Simulation summary

r2SCAN gives YRhAgIn (F-43m) a volume-normalized absorption cross section of a small nanosphere in water (400–700 nm) of 25 μm²/μm³ and a volume-normalized absorption cross section of a small nanosphere in water (700–1350 nm) of 6.9 μm²/μm³.
r2SCAN+rVV10 gives UNI (P4/nmm) a volume-normalized absorption cross section of a small nanosphere in water (400–700 nm) of 5.1 μm²/μm³ and a volume-normalized absorption cross section of a small nanosphere in water (700–1350 nm) of 6.0 μm²/μm³.
r2SCAN predicts that YMg11Ag (C2/m) has a volume-normalized absorption cross section of a small nanosphere in water (400–700 nm) of 10 μm²/μm³ and a volume-normalized absorption cross section of a small nanosphere in water (700–1350 nm) of 3.3 μm²/μm³.
r2SCAN predicts that PdZr2S4 (Fd-3m, #227) has a volume-normalized absorption cross section of a small nanosphere in water (400–700 nm) of 18 μm²/μm³ and a volume-normalized absorption cross section of a small nanosphere in water (700–1350 nm) of 4.6 μm²/μm³.
r2SCAN predicts that TaRhCu2 (I-4m2, #119) has a volume-normalized absorption cross section of a small nanosphere in water (400–700 nm) of 9.7 μm²/μm³ and a volume-normalized absorption cross section of a small nanosphere in water (700–1350 nm) of 4.0 μm²/μm³.
r2SCAN+rVV10 gives BaCaCuSb2 (Cmc21) a volume-normalized absorption cross section of a small nanosphere in water (400–700 nm) of 11 μm²/μm³ and a volume-normalized absorption cross section of a small nanosphere in water (700–1350 nm) of 10 μm²/μm³.
r2SCAN predicts that MgAg8Ga6 (R-3, #148) has a volume-normalized absorption cross section of a small nanosphere in water (400–700 nm) of 11 μm²/μm³ and a volume-normalized absorption cross section of a small nanosphere in water (700–1350 nm) of 2.2 μm²/μm³.
r2SCAN predicts that Ta2VRu (P4/mmm, #123) has a volume-normalized absorption cross section of a small nanosphere in water (400–700 nm) of 10 μm²/μm³ and a volume-normalized absorption cross section of a small nanosphere in water (700–1350 nm) of 4.0 μm²/μm³.
r2SCAN gives Ca2Rh3PtSi4 (P-4m2) a volume-normalized absorption cross section of a small nanosphere in water (400–700 nm) of 26 μm²/μm³ and a volume-normalized absorption cross section of a small nanosphere in water (700–1350 nm) of 4.7 μm²/μm³.
r2SCAN+rVV10 gives Cu(O2)F (C222_1, #20) a volume-normalized absorption cross section of a small nanosphere in water (400–700 nm) of 43 μm²/μm³ and a volume-normalized absorption cross section of a small nanosphere in water (700–1350 nm) of 8.5 μm²/μm³.
r2SCAN+rVV10 gives TlAgI3 (P2_1/m, #11) a volume-normalized absorption cross section of a small nanosphere in water (400–700 nm) of 6.8 μm²/μm³ and a volume-normalized absorption cross section of a small nanosphere in water (700–1350 nm) of 14 μm²/μm³.
r2SCAN gives Pt2Ag4Au5 (C2/m) a volume-normalized absorption cross section of a small nanosphere in water (400–700 nm) of 24 μm²/μm³ and a volume-normalized absorption cross section of a small nanosphere in water (700–1350 nm) of 3.9 μm²/μm³.
r2SCAN predicts that Mg3Ru2Ga3 (P-62m, #189) has a volume-normalized absorption cross section of a small nanosphere in water (400–700 nm) of 18 μm²/μm³ and a volume-normalized absorption cross section of a small nanosphere in water (700–1350 nm) of 5.7 μm²/μm³.
r2SCAN predicts that Ca3Cu2Au4 (C2/m, #12) has a volume-normalized absorption cross section of a small nanosphere in water (400–700 nm) of 27 μm²/μm³ and a volume-normalized absorption cross section of a small nanosphere in water (700–1350 nm) of 8.2 μm²/μm³.
r2SCAN gives Ni2Cu3 (R-3m, #166) a volume-normalized absorption cross section of a small nanosphere in water (400–700 nm) of 19 μm²/μm³ and a volume-normalized absorption cross section of a small nanosphere in water (700–1350 nm) of 3.9 μm²/μm³.
r2SCAN+rVV10 predicts that La2Si2I (Imma, #74) has a volume-normalized absorption cross section of a small nanosphere in water (400–700 nm) of 17 μm²/μm³ and a volume-normalized absorption cross section of a small nanosphere in water (700–1350 nm) of 5.4 μm²/μm³.